Simulation summary

Compound, Symmetry, Functional, Result
Cu2CoSiS4, I-42m, HSE06, computed band gap E_g 1.97 eV
K2Cu3Ge5O14, P-1, r2SCAN+U, shortest Ge–O bond length 1.73 Å; shortest Cu–O bond length 1.92 Å; shortest K–O bond length 2.72 Å
Y4Ni2Ge4Bi, C2/m, r²SCAN, ε_2^inter(0.5 eV) 49; ε_2^inter(0.75 eV) 53; ε_2^inter(1 eV) 38; ε_2^inter(1.25 eV) 29; ε_2^inter(1.5 eV) 23; ε_2^inter(2 eV) 19
YbOBr, P4/nmm, r2SCAN+rVV10, μ_0M_s 0.20 T